{"compound": "orthorhombic Ag2AuTe3", "space_group": "No. 71", "method": "r2SCAN", "states at the Fermi level per eV per atom of its element (Ag 4d)": 0.13, "states at the Fermi level per eV per atom of its element (Au 5d)": 0.22, "states at the Fermi level per eV per atom of its element (Te 5s)": 0.013, "states at the Fermi level per eV per atom of its element (Te 5p)": 0.71}
{"compound": "orthorhombic ZrOsP", "space_group": "No. 62", "method": "r2SCAN", "states at the Fermi level per eV per atom of its element (Zr 4d)": 0.66, "states at the Fermi level per eV per atom of its element (Os 5d)": 0.69, "states at the Fermi level per eV per atom of its element (P 3p)": 0.12}
{"compound": "triclinic Cu2NiSnS4", "space_group": "No. 1", "method": "r2SCAN", "states at the Fermi level per eV per atom of its element (Cu 3d)": 0.067, "states at the Fermi level per eV per atom of its element (Ni 3d)": 0.36, "states at the Fermi level per eV per atom of its element (Sn 5s)": 0.005, "states at the Fermi level per eV per atom of its element (Sn 5p)": 0.024, "states at the Fermi level per eV per atom of its element (S 3p)": 0.064}
{"compound": "tetragonal CaIrCuGe2", "space_group": "No. 119", "method": "r2SCAN", "states at the Fermi level per eV per atom of its element (Ca 3d)": 0.31, "states at the Fermi level per eV per atom of its element (Ir 5d)": 0.60, "states at the Fermi level per eV per atom of its element (Cu 3d)": 0.15, "states at the Fermi level per eV per atom of its element (Ge 4s)": 0.043, "states at the Fermi level per eV per atom of its element (Ge 4p)": 0.34}
{"compound": "triclinic Ta8Nb5", "space_group": "No. 2", "method": "r2SCAN", "states at the Fermi level per eV per atom of its element (Ta 5d)": 1.06, "states at the Fermi level per eV per atom of its element (Nb 4d)": 1.04}
{"compound": "tetragonal Th2CuAuAl6", "space_group": "No. 99", "method": "r2SCAN", "states at the Fermi level per eV per atom of its element (Th 6d)": 0.57, "states at the Fermi level per eV per atom of its element (Th 5f)": 0.40, "states at the Fermi level per eV per atom of its element (Cu 3d)": 0.088, "states at the Fermi level per eV per atom of its element (Au 5d)": 0.058, "states at the Fermi level per eV per atom of its element (Al 3p)": 0.20}
{"compound": "La3RhPt8", "space_group": "R-3m", "method": "r2SCAN", "states at the Fermi level per eV per atom of its element (La 5d)": 0.48, "states at the Fermi level per eV per atom of its element (La 4f)": 0.073, "states at the Fermi level per eV per atom of its element (Rh 4d)": 0.96, "states at the Fermi level per eV per atom of its element (Pt 5d)": 0.56}
{"compound": "Y4InSe3", "space_group": "Cmmm", "method": "r2SCAN+rVV10", "states at the Fermi level per eV per atom of its element (In 5s)": 0.004, "states at the Fermi level per eV per atom of its element (In 5p)": 0.38, "states at the Fermi level per eV per atom of its element (Y 4d)": 0.58, "states at the Fermi level per eV per atom of its element (Se 4p)": 0.067}
{"compound": "orthorhombic Ba4CuAu3", "space_group": "No. 25", "method": "r2SCAN", "states at the Fermi level per eV per atom of its element (Ba 5d)": 0.94, "states at the Fermi level per eV per atom of its element (Cu 3d)": 0.053, "states at the Fermi level per eV per atom of its element (Au 5d)": 0.041}
{"compound": "tetragonal CrFe8", "space_group": "No. 139", "method": "r2SCAN", "states at the Fermi level per eV per atom of its element (Cr 3d)": 0.35, "states at the Fermi level per eV per atom of its element (Fe 3d)": 0.31}
{"compound": "Pt8Ga2Si", "space_group": "C2/m", "method": "r2SCAN", "states at the Fermi level per eV per atom of its element (Pt 5d)": 0.42, "states at the Fermi level per eV per atom of its element (Ga 4s)": 0.045, "states at the Fermi level per eV per atom of its element (Ga 4p)": 0.16, "states at the Fermi level per eV per atom of its element (Si 3p)": 0.11}
{"compound": "Cu2GaSe2S", "space_group": "Cc", "method": "r2SCAN", "states at the Fermi level per eV per atom of its element (Cu 3d)": 0.57, "states at the Fermi level per eV per atom of its element (Ga 4s)": 0.011, "states at the Fermi level per eV per atom of its element (Ga 4p)": 0.045, "states at the Fermi level per eV per atom of its element (Se 4p)": 0.72, "states at the Fermi level per eV per atom of its element (S 3p)": 0.21}
{"compound": "orthorhombic CaMgCu", "space_group": "No. 63", "method": "r2SCAN", "states at the Fermi level per eV per atom of its element (Ca 3d)": 0.53, "states at the Fermi level per eV per atom of its element (Cu 3d)": 0.052}
{"compound": "cubic NbMoZn4", "space_group": "No. 216", "method": "r2SCAN", "states at the Fermi level per eV per atom of its element (Nb 4d)": 0.58, "states at the Fermi level per eV per atom of its element (Mo 4d)": 0.86, "states at the Fermi level per eV per atom of its element (Zn 3d)": 0.018}
{"compound": "Cu2TeSe", "space_group": "R3m", "method": "r2SCAN", "states at the Fermi level per eV per atom of its element (Cu 3d)": 0.48, "states at the Fermi level per eV per atom of its element (Te 5s)": 0.015, "states at the Fermi level per eV per atom of its element (Te 5p)": 1.17, "states at the Fermi level per eV per atom of its element (Se 4p)": 0.88}
{"compound": "monoclinic ZnIn2Ga6", "space_group": "No. 10", "method": "r2SCAN", "states at the Fermi level per eV per atom of its element (Zn 3d)": 0.012, "states at the Fermi level per eV per atom of its element (In 5s)": 0.092, "states at the Fermi level per eV per atom of its element (In 5p)": 0.27, "states at the Fermi level per eV per atom of its element (Ga 4s)": 0.10, "states at the Fermi level per eV per atom of its element (Ga 4p)": 0.28}
{"compound": "monoclinic ZrTi4Rh", "space_group": "No. 12", "method": "r2SCAN", "states at the Fermi level per eV per atom of its element (Zr 4d)": 0.54, "states at the Fermi level per eV per atom of its element (Ti 3d)": 0.90, "states at the Fermi level per eV per atom of its element (Rh 4d)": 0.19}
{"compound": "tetragonal CaTaNbIr2", "space_group": "No. 119", "method": "r2SCAN", "states at the Fermi level per eV per atom of its element (Ca 3d)": 0.37, "states at the Fermi level per eV per atom of its element (Ta 5d)": 0.62, "states at the Fermi level per eV per atom of its element (Nb 4d)": 0.69, "states at the Fermi level per eV per atom of its element (Ir 5d)": 0.18}
{"compound": "cubic MgTiNiZn", "space_group": "No. 216", "method": "r2SCAN", "states at the Fermi level per eV per atom of its element (Ti 3d)": 1.36, "states at the Fermi level per eV per atom of its element (Ni 3d)": 0.46, "states at the Fermi level per eV per atom of its element (Zn 3d)": 0.020}
{"compound": "monoclinic In5Ga2Sn2", "space_group": "No. 12", "method": "r2SCAN", "states at the Fermi level per eV per atom of its element (In 5s)": 0.091, "states at the Fermi level per eV per atom of its element (In 5p)": 0.23, "states at the Fermi level per eV per atom of its element (Ga 4s)": 0.055, "states at the Fermi level per eV per atom of its element (Ga 4p)": 0.27, "states at the Fermi level per eV per atom of its element (Sn 5s)": 0.066, "states at the Fermi level per eV per atom of its element (Sn 5p)": 0.30}
{"compound": "hexagonal CaCu4Ga6", "space_group": "No. 187", "method": "r2SCAN", "states at the Fermi level per eV per atom of its element (Ca 3d)": 0.27, "states at the Fermi level per eV per atom of its element (Cu 3d)": 0.081, "states at the Fermi level per eV per atom of its element (Ga 4s)": 0.089, "states at the Fermi level per eV per atom of its element (Ga 4p)": 0.29}
{"compound": "BaSnBi", "space_group": "Cmcm", "method": "r2SCAN+rVV10", "states at the Fermi level per eV per atom of its element (Ba 5d)": 0.20, "states at the Fermi level per eV per atom of its element (Sn 5s)": 0.089, "states at the Fermi level per eV per atom of its element (Sn 5p)": 0.34, "states at the Fermi level per eV per atom of its element (Bi 6s)": 0.014, "states at the Fermi level per eV per atom of its element (Bi 6p)": 0.41}
{"compound": "monoclinic Pd4Zn5Al", "space_group": "No. 12", "method": "r2SCAN", "states at the Fermi level per eV per atom of its element (Pd 4d)": 0.18, "states at the Fermi level per eV per atom of its element (Zn 3d)": 0.007, "states at the Fermi level per eV per atom of its element (Al 3p)": 0.39}
{"compound": "cubic Hf2FeCu", "space_group": "No. 225", "method": "r2SCAN", "states at the Fermi level per eV per atom of its element (Hf 5d)": 0.67, "states at the Fermi level per eV per atom of its element (Fe 3d)": 0.55, "states at the Fermi level per eV per atom of its element (Cu 3d)": 0.16}
{"compound": "tetragonal Mg14AgSn", "space_group": "No. 123", "method": "r2SCAN", "states at the Fermi level per eV per atom of its element (Ag 4d)": 0.032, "states at the Fermi level per eV per atom of its element (Sn 5s)": 0.030, "states at the Fermi level per eV per atom of its element (Sn 5p)": 0.51}
{"compound": "cubic ZrCoNiAl", "space_group": "No. 216", "method": "r2SCAN", "states at the Fermi level per eV per atom of its element (Zr 4d)": 0.29, "states at the Fermi level per eV per atom of its element (Co 3d)": 0.10, "states at the Fermi level per eV per atom of its element (Ni 3d)": 0.12, "states at the Fermi level per eV per atom of its element (Al 3p)": 0.14}
{"compound": "PuPO", "space_group": "Cmcm", "method": "r2SCAN", "states at the Fermi level per eV per atom of its element (Pu 6d)": 0.086, "states at the Fermi level per eV per atom of its element (Pu 5f)": 1.77, "states at the Fermi level per eV per atom of its element (P 3p)": 0.22, "states at the Fermi level per eV per atom of its element (O 2p)": 0.041}
{"compound": "WMo", "space_group": "Cm", "method": "r2SCAN", "states at the Fermi level per eV per atom of its element (W 5d)": 0.35, "states at the Fermi level per eV per atom of its element (Mo 4d)": 0.41}
{"compound": "monoclinic BaTbMn2O6", "space_group": "No. 14", "method": "r2SCAN+U", "states at the Fermi level per eV per atom of its element (Ba 5d)": 0.003, "states at the Fermi level per eV per atom of its element (Tb 5d)": 0.010, "states at the Fermi level per eV per atom of its element (Mn 3d)": 0.32, "states at the Fermi level per eV per atom of its element (O 2p)": 0.076}
{"compound": "rhombohedral BaZn6Ga12", "space_group": "No. 166", "method": "r2SCAN", "states at the Fermi level per eV per atom of its element (Ba 5d)": 0.26, "states at the Fermi level per eV per atom of its element (Zn 3d)": 0.012, "states at the Fermi level per eV per atom of its element (Ga 4s)": 0.087, "states at the Fermi level per eV per atom of its element (Ga 4p)": 0.32}
{"compound": "tetragonal La3ZnGa2", "space_group": "No. 123", "method": "r2SCAN", "states at the Fermi level per eV per atom of its element (La 5d)": 0.88, "states at the Fermi level per eV per atom of its element (La 4f)": 0.12, "states at the Fermi level per eV per atom of its element (Zn 3d)": 0.013, "states at the Fermi level per eV per atom of its element (Ga 4s)": 0.042, "states at the Fermi level per eV per atom of its element (Ga 4p)": 0.50}
{"compound": "tetragonal HfZn2Sn", "space_group": "No. 123", "method": "r2SCAN", "states at the Fermi level per eV per atom of its element (Hf 5d)": 0.65, "states at the Fermi level per eV per atom of its element (Zn 3d)": 0.011, "states at the Fermi level per eV per atom of its element (Sn 5s)": 0.034, "states at the Fermi level per eV per atom of its element (Sn 5p)": 0.22}